Within r²SCAN, the (211) surface of Sc2InGa2 [P4/mbm] is found to have an E_surf of 1.2 J/m^2.

A (001)-oriented surface of KGdC2O6 [C2/c] was studied in r²SCAN, where its E_surf equals 0.4 J/m^2.

The (001) surface of Ni4GeSi [P21/m] (no spin) was studied in r²SCAN, where its E_surf equals 1.7 J/m^2.

Within r²SCAN, a (102)-oriented surface of AlAg2Zr3 [P4/mmm] is found to have an E_surf of 1.7 J/m^2.

The (10-10) surface of SrNbON [P63mc] was studied in r²SCAN, where its E_surf equals 1.2 J/m^2.

A (120)-oriented surface of SnHg2Ag2Zr15 [P4_2/m] was studied in r2SCAN+rVV10, where its E_surf equals 2.0 J/m^2.

A (10-12)-oriented surface of Ti3SiN2 [P6_3/mmc] was studied in r²SCAN, where its E_surf equals 2.0 J/m^2.

Within r2SCAN+rVV10, a (100)-oriented surface of Cd3HgTe4 [P-43m] is found to have an E_surf of 0.3 J/m^2.

A (011)-oriented surface of AlGaAgKO4 [Pc] was studied in r²SCAN, where its E_surf equals 1.0 J/m^2.

Measurements on SiC (hexagonal, P63mc) find a mean surface energy of 3 J/m². A (110)-oriented surface of SiC [Cmc2_1] was studied in r²SCAN, where its E_surf equals 2.7 J/m^2.

Within r²SCAN, the (101) surface of AgCuZnSiS4 [I-4] is found to have an E_surf of 0.4 J/m^2.

Within r2SCAN+rVV10, a (112)-oriented surface of Sn2In3ScHg2S12 [C2/m] is found to have an E_surf of 0.5 J/m^2.

Within r²SCAN, the (001) surface of Na2CuSbS4 [I-4] is found to have an E_surf of 0.3 J/m^2.

A (111)-oriented surface of VO5S [Cc] was studied in r2SCAN+U+rVV10 (remark: perhaps lowered by a distortion), where its E_surf equals 0.9 J/m^2.

A (10-10)-oriented surface of Al3SbTe6 [P-31c] was studied in r²SCAN (remark: may be polar), where its E_surf equals 0.2 J/m^2.

A (010)-oriented surface of RuBiSe [P2_1/c] was studied in r²SCAN, where its E_surf equals 0.9 J/m^2.

Within r²SCAN, a (10-1)-oriented surface of GaCu3Ca4 [Pm] (alternative termination) is found to have an E_surf of 0.7 J/m^2.

Within r²SCAN, the (116) surface of TaNb2Ni9 [I4/mmm] (no spin) is found to have an E_surf of 2.5 J/m^2.

A (112)-oriented surface of La2SiON2Cl2 [I-4] was studied in r²SCAN, where its E_surf equals 0.8 J/m^2.

A (0001)-oriented surface of LuLiTe2 [P-3m1] was studied in r²SCAN, where its E_surf equals 0.3 J/m^2.

Within r²SCAN, a (10-11)-oriented surface of Re2C [P6_3/mmc] is found to have an E_surf of 3.8 J/m^2.

A (111)-oriented surface of ZnPt7 [Fm-3m] was studied in r²SCAN, where its E_surf equals 1.6 J/m^2.

As measured, Al2MgO4 (spinel, Fd-3m) has a mean surface energy of 1.8 J/m² (surface enthalpy, derived indirectly, oxide melt solution calorimetry). A (110)-oriented surface of Al2MgO4 [P2/c] was studied in r²SCAN, where its E_surf equals 1.6 J/m^2.

Within r2SCAN+rVV10, a (100)-oriented surface of Th3Ca2Na3F18 [I-43m] (remark: perhaps lowered by a distortion) is found to have an E_surf of 0.8 J/m^2.

A (021)-oriented surface of Ni3La2Ge5 [Ibam] (spin polarisation off) was studied in r²SCAN, where its E_surf equals 1.1 J/m^2.

A (10-12)-oriented surface of WFeN2 [P6_3/mmc] was studied in r²SCAN (remark: perhaps lowered by a distortion), where its E_surf equals 2.3 J/m^2.

A (001)-oriented surface of Sc7AuBi8Sr16O48 [P-1] was studied in r²SCAN (remark: may be polar), where its E_surf equals 1.1 J/m^2.

Within r²SCAN, a (100)-oriented surface of Ti7ScN8 [Fm-3m] is found to have an E_surf of 1.4 J/m^2.

A (107)-oriented surface of Al2Ga2CdSiSb6 [I-42d] was studied in r2SCAN+rVV10, where its E_surf equals 0.7 J/m^2.

The (010) surface of Ti3Co4Sb3 [Imm2] was studied in r²SCAN, where its E_surf equals 1.4 J/m^2.

Within r²SCAN, a (100)-oriented surface of chalcopyrite SnBeP2 is found to have an E_surf of 1.0 J/m^2.

A (112)-oriented surface of Ni3Ce4N7 [Immm] (spin polarisation off) was studied in r2SCAN+rVV10, where its E_surf equals 1.8 J/m^2.